DFT results

Al1 In1 N4 Sc2 (P2/m) by r2SCAN -> lattice constant a 5.382 Å, length of lattice vector b 3.169 Å, c-axis lattice parameter 5.487 Å
CSi3 (C2/m) by PBEsol -> V/N 14.9 Å^3/atom
Ag1 Br4 Ga1 (C2/m), two-dimensional structure, 1 layer by PBE+D3(BJ) (remark: doubtful) -> CBM effective mass 0.67 m_e
orthorhombic ruthenium diboride by r2SCAN -> DOS within ~0.2 eV of E_F 0.192 states/eV per atom
As2 Ga1 In1 (Pmn2_1) by PBEsol -> calculated band gap 0.00 eV [lab value: Ga0.5In0.5As (alloy): band gap 0.8 eV (polycrystal, 100 K, direct, n = 5e16 to 2.5e18 cm-3, photoconductivity)]
Al1 As1 In1 Sb1 (P3m1) by HSEsol -> calculated widest gap in the density of states around E_F 0.685 eV, calculated electronic gap between occupied and empty levels 0.685 eV
α-TiCl3 (R-3) by r2SCAN+D3(BJ) -> DOS within ~0.4 eV of E_F 0.600 states/eV per atom, near-E_F spin polarization 99.83 %, maximum site-projected spin moment 0.786 μB
Si2GeC (Pm) by PBE -> average distance between Ge and its 4 nearest neighbours 2.267 Å, average distance between C and its 4 nearest neighbours 2.006 Å
LiInSe2 (Pna21) by PBEsol+D3(BJ) (remark: doubtful: it includes the strain energy of another functional's geometry) -> ΔE_f -0.78 eV/atom
K1 La1 O2 (R-3m), Ba replacing La, 1 in 7 by PBEsol (remark: doubtful) -> c-axis lattice parameter 18.56 Å
HfTiO4 (hafnium titanate) (I-4m2), (100) surface plane, 5.9 Å film by PBE -> surface formation energy 0.73 J/m^2
C3 Nb2 Ta2 (11-20) (R3m), 4.7 Å film by PBE -> workfunction 3.90 eV